{"formula": "Rb2AgAuCl6", "sg": "I4/mmm", "xc": "r²SCAN+rVV10", "Rb 4p electron count per atom (filled states)": 6.0, "centre of gravity of the occupied Rb 4p states with respect to the top of the valence band [eV]": -10.12, "Ag 4d electron count per atom (filled states)": 9.7, "centre of gravity of the occupied Ag 4d states with respect to the top of the valence band [eV]": -3.27, "Au 5d electron count per atom (filled states)": 9.1, "centre of gravity of the occupied Au 5d states with respect to the top of the valence band [eV]": -4.28}
{"formula": "GaAm3O6", "sg": "Cmc2_1", "xc": "r2SCAN meta-GGA", "Ga 4s electron count per atom (filled states)": 0.5, "centre of gravity of the occupied Ga 4s states with respect to the top of the valence band [eV]": -7.49, "Ga 4p electron count per atom (filled states)": 0.8, "centre of gravity of the occupied Ga 4p states with respect to the top of the valence band [eV]": -5.37, "Am 6d electron count per atom (filled states)": 1.1, "centre of gravity of the occupied Am 6d states with respect to the top of the valence band [eV]": -4.77}
{"formula": "HfZr2Mn9", "sg": "P3m1", "xc": "r2SCAN meta-GGA", "Hf 5d electron count per atom (filled states)": 3.3, "occupied Hf 5d band center relative to the Fermi level [eV]": -1.92, "Zr 4d electron count per atom (filled states)": 3.3, "occupied Zr 4d band center relative to the Fermi level [eV]": -1.88, "Mn 3d electron count per atom (filled states)": 5.6, "occupied Mn 3d band center relative to the Fermi level [eV]": -2.96}
{"formula": "CaCuZnSn2", "sg": "I-4m2", "xc": "r2SCAN meta-GGA", "Cu 3d electron count per atom (filled states)": 9.8, "occupied Cu 3d band center relative to the Fermi level [eV]": -3.24, "Zn 3d electron count per atom (filled states)": 10, "occupied Zn 3d band center relative to the Fermi level [eV]": -7.95, "Sn 5s electron count per atom (filled states)": 1.6, "occupied Sn 5s band center relative to the Fermi level [eV]": -7.96}